Simulation summary

the gas-phase dissociation Ni(vtms)(CO)2⁺ → Ni(CO)2 + SiMe3(vinyl)⁺ (vtms: vinyltrimethylsilane) was studied in ωB97M-V//ωB97X-D3(BJ) (remark: not checked against measurements; the double hybrid and the other functionals disagree), where its dissociation energy D_0 equals 3.49 eV.